Simulation summary

compound	space group	case	method	remark	lowest optical phonon frequency at Γ (imaginary shown as negative) [cm^-1]
InSbNAs	P3m1, #156	-	r2SCAN	-	70.40
cobalt chloride	-	two-dimensional crystal, uniaxially strained in-plane by +2%, normal to a shortest lattice vector	MACE-MPA-0 (machine-learned potential)	-	138.4
GaAlN2	P3m1	on the lattice of InAlN2	SevenNet-0 (machine-learned potential)	-	177.3
hafnium disulfide	P-3m1, #164	in the HfSe2 lattice	PBE+D3(BJ)	-	137.2
AgPdAl2	Fm-3m	on the lattice of LiPdAl2	revPBE	-	128.5
InGa2Sb3	P6_3mc, #186	-	LDA	-	24.31
InGa2Al3N6	P3m1, #156	(10-10)-plane biaxial strain: -0.8%	PBE	-	67.01
VTaC2	P-6m2, #187	-	MACE-MPA-0 (machine-learned potential)	-	194.6
PtZrP2	P4/nmm, #129	-	PBE	-	-93.54
Al2NP	P-4m2, #115	in the Ga2NP lattice	MACE-MPA-0 (machine-learned potential)	-	192.0
Cu2IrAg	C2/m, #12	-	SevenNet-l3i5 (machine-learned potential)	-	83.13
titanium orthosilicate	Cmmm, #65	(001)-plane biaxial strain: +3%	rigid-ion Morse (force field)	-	140.1
Ge3Si5	Pmm2, #25	(001)-plane biaxial strain: +3%	PBEsol	-	96.12
rock-salt LiCl	Fm-3m	-1% biaxial strain in the (001) plane	r²SCAN+D3(BJ)	doubtful	248.4
NiPtCu	P3m1, #156	-	PET-OMat-S (machine-learned potential)	-	86.27
InScZnO4	R3m, #160	-	MACE-MPA-0+D3(BJ) (machine-learned potential)	-	76.87